Computed values

[HISS] •Si≡N3 defect near the interface of Si3N4 on polar-face GaN, 1.0 Å into the amorphous Si3N4 from interface 2, the N face, (000-1), of GaN against Si3N4, total charge 0, reaction: Si• + H2 → Si-H + H (remark: one path at one site in one model; the products have a lower arrangement; not checked against measurements): final-state energy relative to the isolated neutral dangling bond and gas-phase H2 = 0.52 eV
[HISS] silicon dangling bond back-bonded to three carbon atoms near the interface of SiO2 with the (1-100) face of 4H-SiC, 0.3 Å into the 4H-SiC from interface 2, total charge 0, reaction: Si• + H2 → Si-H + H (remark: one path at one site in one model; the end is hardly a minimum; the same calculation in HSE06 missed its lab check): final-state energy relative to the isolated neutral dangling bond and gas-phase H2 = 0.81 eV
[HISS] dangling orbital on nitrogen back-bonded to one Al and two Ga atoms close to where Al2O3 meets the Al0.25Ga0.75N(0001) surface, 1.1 Å into the Al0.25Ga0.75N from interface 2, the N face, (000-1), of Al0.25Ga0.75N against Al2O3, total charge 0, reaction: N• + H2 → N-H + H (remark: one path at one site in one model; not checked against measurements): final-state energy relative to the isolated neutral dangling bond and gas-phase H2 = 0.26 eV, energy of the separated products relative to the separated reactants = -0.31 eV